Calculated properties

DFT-r2SCAN predicts that a niobium-for-cadmium substitution (Nb_Cd) in stannite Cu2CdSnS4 (1 in every 4 substituted) has a calculated gap between filled and empty levels of 0.000 eV.

DFT-r2SCAN predicts that a tungsten-for-tantalum substitution (W_Ta) in TaAs (I41md, #109) (1 in every 18 substituted) has a calculated gap between filled and empty levels of 0.000 eV.

DFT-HSE06 gives a gold-for-tungsten substitution (Au_W) in WAlO4 (C2/m, #12) (1 in every 6 substituted) a calculated gap between filled and empty levels of 1.647 eV, a net spin moment of the cell of 1 μB and a largest spin moment on one atom of 0.514 μB.

DFT-PBEsol gives a neutral tellurium vacancy (V_Te) (site 2 of 2) in ordered WS1.5Te0.5 (P3m1, #156) (36-atom host supercell) a calculated gap between filled and empty levels of 0.028 eV.

DFT-HSE06 gives an erbium-for-bismuth substitution (Er_Bi) (site 2 of 2) in GeBi4Te7 (P-3m1, #164) (1 in every 12 substituted) a calculated gap between filled and empty levels of 1.030 eV, a net spin moment of the cell of 3 μB and a largest spin moment on one atom of 2.967 μB.

DFT-HSE06 predicts that a sulfur-for-selenium substitution (S_Se) (site 4 of 10) in Nb3Se5 (P1, #1) (1 in every 30 substituted) has a calculated gap between filled and empty levels of 0.000 eV.

DFT (LDA) gives a neutral Ga-on-As antisite (site 3 of 4) in Ga5AlN2As4 (P3m1) (48-atom cell) a calculated gap between filled and empty levels of 0.000 eV.

DFT-HSE06 gives a silicon-for-oxygen substitution (Si_O) in SrRu2O6 (P-31m, #162) (x_Si = 16.7%) a calculated gap between filled and empty levels of 0.000 eV.

DSH predicts that a neutral Al vacancy (site 1 of 2) in ZnAl2SnO6 (R3) (40-atom cell) has a calculated gap between filled and empty levels of 2.717 eV, a net spin moment of the cell of 3 μB and a largest spin moment on one atom of 0.686 μB.

DFT-HSE06 predicts that Hg substituting for Cu in MgCu2SiSe4 (Pmn21) (1 in 8) has a calculated gap between filled and empty levels of 0.000 eV.

DFT (LDA) gives an indium-for-molybdenum substitution (In_Mo) in rocksaline MgMoN2 (1 in every 8 substituted) a calculated gap between filled and empty levels of 0.000 eV.

DFT-PBEsol gives Pb substituting for Zn in Cu2ZnSnS4 (I-4) (1 in 4) a calculated gap between filled and empty levels of 0.000 eV.